Crystal, Symmetry, Case, Method, Remark, Result
YMoN3, C2/c, "(001) surface, 8.6 Å film", r²SCAN, -, surface formation energy 1.61 J/m²
TiSnPtSe₆, P312, "isolated sheet, 4 layers", HISS+SOC, -, computed electronic band gap 1.08 eV
Rb₂PdF₆ (111) surface, Fm3̄m, 4.9 Å film, r²SCAN, -, ionisation energy 7.28 eV
Mg3Y3Ir2Al, P31m, "Pd substituting for Ir, 1 in 6", PBEsol, -, mean density of states in a window of roughly ±0.4 eV centred on E_F 0.649 states/eV per atom
Li2BaAs2, I4/mmm, "(100) surface, 6.7 Å film", r²SCAN, -, electron affinity χ 2.41 eV
Mg₂YNi (010) surface, Cmcm, 9.9 Å film, PBEsol, -, E_vac − E_F 3.05 eV
Zr₄NbPd₃ (110) surface, P4/mmm, 9.6 Å film, r²SCAN, -, surface formation energy 1.65 J/m²
CaNi4AsP2, P4/mmm, "Sb substituting for P, 1 in 8", HSE06, -, substitution energy 0.67 eV
TiNbWAl, P4mm, -, HSE06, -, mean density of states in a window of roughly ±0.2 eV centred on E_F 0.399 states/eV per atom; mean Fermi speed 3.073 10⁵ m/s
USbTe, P4/nmm, "neutral uranium-site vacancy, 24-atom cell, from the pure elements", PET-OMat-S (machine-learned potential), -, formation energy 1.27 eV
Ca3Zn2Si4, C2/m, "(110) surface, 7.7 Å film", LDA, doubtful: it includes the strain energy of another functional's geometry, surface formation energy 1.23 J/m²
Sc2Te3, P21/m, -, MS1, doubtful, m_e* 0.61 m0
MgNb₂Ir₃, P4/mmm, -, rVV10, doubtful: it includes the strain energy of another functional's geometry, E_f -0.47 eV/atom
Hf2IrAl8, P4/mmm, "neutral C interstitial, 33-atom cell, from the pure elements", N12, doubtful: it includes the strain energy of another functional's geometry, formation energy 0.64 eV
TiVN (001) surface, P2₁/c, 8.6 Å film, MS-B86bl, -, E_vac − E_F 3.01 eV
Ca₄PtAu (101) surface, P4/mmm, 12.1 Å film, PET-OMat-S (machine-learned potential), -, surface formation energy 0.40 J/m²